r2SCAN+rVV10 run on Mn2PN3 (Cmc21) finished: calculated E_gap = 1.95 eV
HSE run on Rb₃YBr₆ (P2₁/c) finished: calculated smallest direct gap = 5.87 eV
r²SCAN run on AuCrO2 (R-3m) finished: calculated smallest direct gap = 1.99 eV
GGA-PBE run on Sc₃MnSi₆ (Cmcm) finished: mass per unit volume = 3.65 g/cm³, signed distance to the hull of all other phases (positive above) = 41 meV/atom, atomisation energy per atom = 4.94 eV atom⁻¹, DOS at the Fermi level = 0.46 per eV per atom
LDA run on KLaCu₂Sb₂ (P3̄m1) finished: mass per unit volume = 6.02 g/cm³, DOS at the Fermi level = 0.203 per eV per atom
r²SCAN run on SrBeNBr (Cmce) finished: mass per unit volume = 4.25 g/cm³, signed distance to the hull of all other phases (positive above) = -1 meV/atom, atomisation energy per atom = 4.60 eV atom⁻¹
r2SCAN+U run on NiTeO3·H2O (Cmc21) finished: cell volume per atom = 13.2 A^3/atom
r2SCAN+U+rVV10 run on MnCl₂ (Pnma) finished: formation enthalpy = -1.63 eV atom⁻¹; vs experiment: MnCl2 (scacchite, R-3m): formation enthalpy = -481.3 kJ/mol (298.15 K)
GGA-PBE run on full-Heusler MgPd₂Sb finished: formation enthalpy = -0.59 eV atom⁻¹
r²SCAN run on LaSiP₃ (P2₁) finished: cell volume per atom = 22.2 A^3/atom
HSE run on Tl₂MgF₄ (I4/mmm) finished: calculated smallest direct gap = 4.81 eV, mass per unit volume = 7.03 g/cm³
r²SCAN run on Dy2TeS2 (Immm) finished: mass per unit volume = 5.70 g/cm³, signed distance to the hull of all other phases (positive above) = -2 meV/atom
r2SCAN+rVV10 run on Cs₂HgZnCl₆ (Fm3̄m) finished: mass per unit volume = 4.60 g/cm³, signed distance to the hull of all other phases (positive above) = 26 meV/atom, atomisation energy per atom = 2.85 eV atom⁻¹
r²SCAN run on LiGaSnF6 (R3) finished: formation enthalpy = -2.76 eV atom⁻¹
HSE run on Li₂SiH₆ (P3̄1m) finished: net magnetization = 0.00 Bohr magnetons per atom
GGA-PBE run on Ti3Si4Sb2 (Cmcm) finished: G = 98 GPa, Young's modulus of elasticity = 229 GPa
r2SCAN+rVV10 run on ThAsTe (I4/mmm) finished: bulk modulus K = 81 GPa
r²SCAN run on Na₂HgPb (F4̄3m) finished: formation enthalpy = -0.25 eV atom⁻¹
HSE run on Li₂MgBr₄ (Cmmm) finished: calculated E_gap = 5.85 eV
r²SCAN run on TmFe₄Ge₂ (P4₂/mnm) finished: formation enthalpy = -0.27 eV atom⁻¹
r²SCAN run on CsFeCrO₄ (P6₃) finished: formation enthalpy = -1.96 eV atom⁻¹
r2SCAN+rVV10 run on CoF₃ (Fd3̄m) finished: net magnetization = 0.25 Bohr magnetons per atom
G0W0@r2SCAN run on BiAlO₃ (Cm) finished: calculated direct–fundamental quasiparticle gap difference (G₀W₀, electron–hole interaction neglected) = 0.56 eV
r²SCAN run on Fr₂TlBr₅ (P4/mmm) finished: cell volume per atom = 43.9 A^3/atom